Simulation summary

ZnC2S2O6F6 (R-3) | r²SCAN+rVV10 | O 2p electron count per atom (filled states): 4.9 | barycentre of the filled part of the O 2p band referenced to the valence band edge E$_v$: -2.96 eV | F 2p electron count per atom (filled states): 5.2 | barycentre of the filled part of the F 2p band referenced to the valence band edge E$_v$: -4.91 eV
Ac$_2$CuAlO$_6$ (No. 123) | DFT (r2SCAN) | Cu 3d electron count per atom (filled states): 8.9 | barycentre of the filled part of the Cu 3d band referenced to the valence band edge E$_v$: -3.74 eV | Al 3p electron count per atom (filled states): 0.6 | barycentre of the filled part of the Al 3p band referenced to the valence band edge E$_v$: -4.22 eV | Ac 6d electron count per atom (filled states): 1.0 | barycentre of the filled part of the Ac 6d band referenced to the valence band edge E$_v$: -2.99 eV
Sr$_3$CaSn$_{16}$ (No. 44) | DFT (r2SCAN) | Sn 5s electron count per atom (filled states): 1.6 | band center ε_5s − E$_F$ of occupied Sn states: -6.91 eV | Sn 5p electron count per atom (filled states): 2.7 | band center ε_5p − E$_F$ of occupied Sn states: -2.81 eV
Sc$_3$Rh$_7$As$_4$ (No. 12) | DFT (r2SCAN) | As 4p electron count per atom (filled states): 3.6 | band center ε_4p − E$_F$ of occupied As states: -5.00 eV
Fr4Np3Si4O17 (C2/m) | r²SCAN+U | Np 6d electron count per atom (filled states): 1.5 | barycentre of the filled part of the Np 6d band referenced to the valence band edge E$_v$: -4.15 eV | Np 5f electron count per atom (filled states): 3.6 | barycentre of the filled part of the Np 5f band referenced to the valence band edge E$_v$: -1.57 eV | Si 3p electron count per atom (filled states): 0.9 | barycentre of the filled part of the Si 3p band referenced to the valence band edge E$_v$: -5.03 eV
Lu$_2$PoO$_2$ (No. 139) | DFT (r2SCAN) | O 2p electron count per atom (filled states): 4.9 | barycentre of the filled part of the O 2p band referenced to the valence band edge E$_v$: -5.11 eV
Sr$_3$Pd$_3$Zn (No. 63) | DFT (r2SCAN) | Pd 4d electron count per atom (filled states): 9.7 | band center ε_4d − E$_F$ of occupied Pd states: -2.85 eV | Zn 3d electron count per atom (filled states): 10 | band center ε_3d − E$_F$ of occupied Zn states: -7.30 eV
SrCaCdBi2 (Cmc21) | r²SCAN+rVV10 | Cd 4d electron count per atom (filled states): 10 | barycentre of the filled part of the Cd 4d band referenced to the valence band edge E$_v$: -9.12 eV | Bi 6s electron count per atom (filled states): 1.8 | barycentre of the filled part of the Bi 6s band referenced to the valence band edge E$_v$: -10.70 eV | Bi 6p electron count per atom (filled states): 4.7 | barycentre of the filled part of the Bi 6p band referenced to the valence band edge E$_v$: -1.90 eV
In3UBr7 (P1) | r²SCAN+U | Br 4p electron count per atom (filled states): 5.3 | barycentre of the filled part of the Br 4p band referenced to the valence band edge E$_v$: -2.36 eV
C$_{15}$H$_8$BrCl$_2$FO (No. 7) | r²SCAN+rVV10 | Br 4p electron count per atom (filled states): 5.0 | barycentre of the filled part of the Br 4p band referenced to the valence band edge E$_v$: -2.11 eV | Cl 3p electron count per atom (filled states): 5.0 | barycentre of the filled part of the Cl 3p band referenced to the valence band edge E$_v$: -3.34 eV | F 2p electron count per atom (filled states): 5.2 | barycentre of the filled part of the F 2p band referenced to the valence band edge E$_v$: -6.15 eV
GdO(NO$_3$) (No. 39) | r²SCAN+rVV10 | O 2p electron count per atom (filled states): 4.5 | barycentre of the filled part of the O 2p band referenced to the valence band edge E$_v$: -2.82 eV
SrCuZn2 (R3m) | DFT (r2SCAN) | Cu 3d electron count per atom (filled states): 9.8 | band center ε_3d − E$_F$ of occupied Cu states: -3.14 eV | Zn 3d electron count per atom (filled states): 10 | band center ε_3d − E$_F$ of occupied Zn states: -7.45 eV
La$_2$ScGa (No. 11) | DFT (r2SCAN) | Ga 4s electron count per atom (filled states): 1.2 | band center ε_4s − E$_F$ of occupied Ga states: -6.00 eV | Ga 4p electron count per atom (filled states): 2.4 | band center ε_4p − E$_F$ of occupied Ga states: -1.51 eV
TiNbVIr (No. 216) | DFT (r2SCAN) | Ti 3d electron count per atom (filled states): 2.9 | band center ε_3d − E$_F$ of occupied Ti states: -1.95 eV | Nb 4d electron count per atom (filled states): 4.6 | band center ε_4d − E$_F$ of occupied Nb states: -1.86 eV | V 3d electron count per atom (filled states): 3.8 | band center ε_3d − E$_F$ of occupied V states: -1.78 eV
TiSnNbO$_6$ (No. 163) | r²SCAN+U | Ti 3d electron count per atom (filled states): 2.0 | band center ε_3d − E$_F$ of occupied Ti states: -5.61 eV | Sn 5s electron count per atom (filled states): 0.9 | band center ε_5s − E$_F$ of occupied Sn states: -7.63 eV | Sn 5p electron count per atom (filled states): 0.9 | band center ε_5p − E$_F$ of occupied Sn states: -7.22 eV
TiWCrMn (No. 216) | DFT (r2SCAN) | Ti 3d electron count per atom (filled states): 2.9 | band center ε_3d − E$_F$ of occupied Ti states: -1.89 eV | W 5d electron count per atom (filled states): 5.0 | band center ε_5d − E$_F$ of occupied W states: -2.68 eV | Cr 3d electron count per atom (filled states): 5.3 | band center ε_3d − E$_F$ of occupied Cr states: -1.68 eV